Computed values

CH3N(CH2)CH3* → CH3N(CH)CH3* + H* step on the Ni-terminated δ-Ni2Si(100) slab (axes b < a < c)
functional: harmonic transition-state theory on optB88-vdW//rev-vdW-DF2
remark: the same calculation in rev-vdW-DF2 missed its lab check on barriers
log10 k_fwd (s⁻¹) at 200 °C: 4.5
log10 k_fwd (s⁻¹) at 300 °C: 6.0
log10 k_fwd (s⁻¹) at 400 °C: 7.0
log10 of the reverse rate coefficient in s⁻¹ per surface site at 300 °C, for unit coverages of the reacting species: 7.8

SiH4* → SiH3* + H* on Si-terminated C54-TiSi2(111) with 10.3 Cl/nm² preadsorbed, 1.36 nm² cell
functional: r2SCAN+rVV10//rev-vdW-DF2
remark: not checked against measurements; the surface itself rearranges; the layer rearranges into a lower form than its reference; an adsorbed state may be short-lived; the layer has a lower arrangement that the search missed; may include a further rebuilding of the surface
ΔE_rxn (species adsorbed separately): 0.11 eV

Hf site occupied by La in a stack of amorphous HfO2 between two W(110) contacts with an extra 6.2 O per nm², 2.7 Å from the electrode's outer plane at interface 1, at a site bonded to 7 O, 8.8×10¹³ per cm²
functional: DFT-r2SCAN
remark: one site in one model; includes a wider rearrangement of the stack; another form of the defect shifts it differently; only its sign was checked against measurements
electron Schottky barrier shift (positive if the effective work function rises): 0.48 eV

amorphous In-Ga oxide (In:Ga = 1:2), Ga atom (bonded to 5 O at 1.89 to 2.00 Å), defect-free, quenched sample 1
functional: HSE06 on r2SCAN geometries
remark: such values missed their lab check; a learned potential made the glass
NQCC C_Q for Ga-71: 20.4 MHz

orthorhombic GeAsSe (Pnna, orthorhombic), Ni interstitial (Ni(i))
functional: r2SCAN+rVV10
remark: this charge state isn't settled
d_min(Ni–Se), q = +2: 2.43 angstrom

Ni replacing Al at the coincidence heterointerface of NiAl(110) and the Ta-terminated (0001) face of WC-prototype TaN, one antisite atom per 1.51 nm², matched at 13:20 surface cells, rotated by 16.1°, TaN strained by 1.5% and -0.6%
functional: DFT-r2SCAN
remark: not checked against measurements; an idealized interface, with no sites tried inside the TaN
ΔE_seg for the lowest-energy segregation site, bulk NiAl substitutional reference (negative = attractive): -0.89 eV

NH2/NH-terminated amorphous Si3N4 (4.3 NH2/nm², 4.3 NH/nm²), reaction NH2* + Si(OH)(OtBu)3 → C12H27O4Si* + NH3 (Si(OH)(OtBu)3 = tris(tert-butoxy)(hydroxy)silane), 1.16 nm² cell
functional: optB88-vdW//r2SCAN+rVV10
remark: not checked against measurements; its edge-sharing tetrahedra may be unusually reactive; one patch of a glass that a learned potential made; the gaseous product is hardly bound there; the slab has a lower form
ΔE, separated reactants → adsorbed products: -1.81 eV

amorphous In-Ga-Zn oxide (In:Ga:Zn = 1:4:1), O atom (bonded to 3 Ga at 1.81 to 1.90 Å), defect-free, quenched sample 2
functional: r2SCAN with semicore states
remark: such values missed their lab check; a learned potential made the glass
¹⁷O quadrupole coupling constant (C_Q): 5.49 MHz

Mo(110) clean surface, reaction WF4* → WF3* + F* (further dissociation; following WF6 → WF5* + F* and then WF5* → WF4* + F*; the grafted W is bonded to four Mo of the surface), 1.12 nm² cell
functional: transition-state theory on RPBE//r2SCAN+rVV10
remark: not checked against measurements
log10(k/s⁻¹) at 100 °C: 2.9
log10(k/s⁻¹) at 200 °C: 5.0
log10(k/s⁻¹) at 300 °C: 6.3
log10(k/s⁻¹) at 400 °C: 7.2

α-quartz SiO2 (P3221, trigonal), B-B pair (B(Si)–B(Si)), in its lowest form at each charge
functional: DFT-HSE06
remark: the supercell may bias an open shell's anisotropy; not checked against measurements
lowest eigenvalue of the elastic dipole tensor in charge state -1, with the Fermi level at the VBM (positive for lattice expansion): -7.7 eV
intermediate principal value of the force dipole tensor (elastic dipole, positive for dilation of the crystal) in the -1 charge state, EF at the valence band top: -6.8 eV
P1 in the -1 charge state for EF = Ev (elastic dipole principal values ordered P1 ≥ P2 ≥ P3, positive for dilatation of the crystal): -3.1 eV

sulfur substituted for aluminum at the coincidence-site-lattice (CSL) interface of Al3Sc(111) and Ru(0001), one solute atom per 0.87 nm², matched at 3:13 surface cells, rotated by 16.1°, Ru strained by 2.7% and 2.7%
functional: RPBE
remark: the same calculation in r2SCAN missed its lab check; an idealized interface, with no sites tried inside the Ru; the two sides sheared, so it depends on the coverage; the conductor would break within itself first
solute-induced change in the work of separation per solute atom in the Rice-Wang model, solute on the Ru side after fracture (negative = embrittling): -1.30 eV

an isolated pair of neutral Sr and Tl atoms, lowest electronic state found, classical scattering by the repulsive part of the potential, by centre-of-mass energy
functional: scalar-relativistic PBE0
remark: not checked against measurements
elastic momentum-transfer cross section Qm at 100 eV: 5.64 Å²
elastic momentum-transfer cross section Qm at 300 eV: 3.54 Å²
elastic momentum-transfer cross section Qm at 1000 eV: 2.02 Å²
elastic momentum-transfer cross section Qm at 3000 eV: 1.10 Å²

the reaction RhHF5* + H* → RhF5* + H2* on Al/Rh-terminated RhAl(110)
functional: optB88-vdW//rev-vdW-DF2
remark: this method puts whole depositions too far uphill; the surface itself rearranges
ΔE_rxn (species adsorbed separately): -1.24 eV

bilayer of WSSe (S-W-Se from the bottom) on MoSe2 midway between AbA BaB and AbA CbC stacking, sites lettered from the bottom, anions in capitals, strained to a common lattice
functional: DFT (LDA)
remark: not checked against measurements
total energy relative to the AbA BaB configuration: 28.04 meV per unit cell
distance from the top atomic plane of the lower layer to the bottom atomic plane of the upper layer: 3.150 angstrom
electrostatic potential difference (vacuum above minus vacuum below): 626.7 mV

initially bare cubic TaN(100), after replacing 10.4 N per nm² by O, 0.77 nm² cell
functional: r2SCAN+rVV10
remark: a rebuilt layer, which a real surface needn't reach; the starting surface has a lower form
WF: 5.17 eV
change in work function from the unmodified surface: 2.04 eV

aqueous etch step in which HF2⁻ breaks the Si-N bond of SiF2-NH in silicon nitride modeled as the ring cluster SiF2NH(SiH2NH)2, 3 further explicit waters, etchant at 1 mol/L, associative path
functional: ωB97M-V/C-PCM//B3LYP-D4
remark: this method missed its lab check
free energy of the pre-reaction complex with respect to the isolated reactants at 25 °C: 31.4 kJ/mol
G(TS1) − G(separated reactants) for Si–F bond formation with H transfer at 25 °C: 48.0 kJ/mol
ΔG(INT1, adduct) at 25 °C relative to separated reactants: 20.3 kJ/mol
Gibbs energy change from the separated reactants to transition state 2 (formation of the Si–O bond accompanied by hydrogen transfer) at 25 °C: 62.0 kJ/mol
second-intermediate free energy referenced to the free reactants (adduct, 25 °C): -1.6 kJ/mol
Gibbs energy of the third activated complex (breaking of the Si-N bond and transfer of H) minus that of the separated reactants at 25 °C: 9.5 kJ/mol

gaseous TaCl3(OAc), name: (acetato)trichlorotantalum
functional: ωB97M-V//ωB97X-D3(BJ)
remark: not checked against measurements
adiabatic ionization energy: 6.82 eV

amorphous Al2O3 with 7.2 OH/nm², reaction Hhfac → hfac* + H* (by O-H scission; Hhfac = hexafluoroacetylacetone (enol)), 1.11 nm² cell, gas at 10 Pa
functional: transition-state theory on optB88-vdW//r2SCAN+rVV10
remark: r2SCAN+rVV10 missed its lab check on sticking probabilities; no saddle was found; one patch of a glass that a learned potential made; the path is probably at a poor site; the product can fall back, so it assumes a further step that takes 1 s; the slab has a lower form; with estimated vibrations
log10 of the net rate per site in s⁻¹ at 150 °C, ignoring competing reactions: -5.7
log10 of the net rate per site in s⁻¹ at 250 °C, ignoring competing reactions: -6.5
log10 of the net rate per site in s⁻¹ at 350 °C, ignoring competing reactions: -7.9
log10 of the net rate per site in s⁻¹ at 450 °C, ignoring competing reactions: -8.9

tetragonal HfO2, Mo interstitial (Mo(i))
functional: G₀W₀@r2SCAN + r2SCAN relaxation energies
remark: a lower state may be missing; less sure for a partly filled d or f shell; an unsure finite-size correction; the host's gap may be too narrow; not converged with the cell's size; not checked against measurements
ε(3+/4+) − Ev: 2.79 eV
ε(2+/3+) − Ev: 3.05 eV

N on O's site in amorphous InGaZnO4 of low density (5.24 g/cm³), charge +1, as N bonded to an O, with O bonded to Ga at 2.01 Å, Zn at 2.02 Å, and N bonded to Zn at 1.96 Å, In at 2.08 Å, In at 2.27 Å, Zn at 2.44 Å
functional: DFT-r2SCAN
remark: a learned potential made the glass
d_O-N: 1.527 angstrom
ω_max of the defect (harmonic, host fixed): 777 cm^-1
Bader charge on that O atom: -0.86 e
Bader charge on that N atom: -0.91 e

gas-phase dissociative ionization e⁻ + SeHMe → SeMe⁺ + H + 2 e⁻
functional: CCSD(T)//ωB97X-D3(BJ)
remark: not checked against measurements
0 K thermochemical threshold energy: 12.04 eV

gas-phase ion-pair dissociation e⁻ + C2F5Cl → C2F5⁺ + Cl⁻ + e⁻, parent molecule: chloropentafluoroethane
functional: ωB97M-V//ωB97X-D3(BJ)
remark: not checked against measurements
0 K thermochemical threshold energy: 9.22 eV

cubic dysprosium oxide Dy2O3 (Ia-3, cubic), Mo-for-Dy substitution (Mo(Dy)), on the 8a site with 6 O neighbours at a mean 2.28 Å, with the pure elements as reservoirs
functional: DFT-HSE06
remark: a hybrid suits this metal reservoir poorly; the guest's 4f shell is frozen; not checked against measurements
formation energy (EF = Eg/2): 4.61 eV
most stable charge state with the Fermi level at midgap: 1 e
formation energy (charge +3, Fermi level at VBM): -2.59 eV
formation energy (charge +2, Fermi level at VBM): -0.75 eV
formation energy (charge +1, Fermi level at VBM): 1.87 eV
formation energy (charge 0, Fermi level at VBM): 5.15 eV

amorphous In-Ga-Zn oxide (In:Ga:Zn = 1:2:1), O atom (bonded to 2 Ga and 1 Zn; 2.55 Å from the defect) at interstitial H (charge -1; as a hydroxyl; nearest metals Zn at 2.5 Å, Zn at 2.5 Å, Zn at 2.5 Å, Ga at 3.2 Å and Ga at 3.2 Å)
functional: DFT-r2SCAN
remark: such values missed their lab check; a learned potential made the glass; metals trap two of the electrons, and in HSE06 such forms are almost never as stable as charge +1; includes a lasting rearrangement of the glass
¹⁷O quadrupole coupling constant (C_Q): 4.96 MHz
η (EFG): 0.79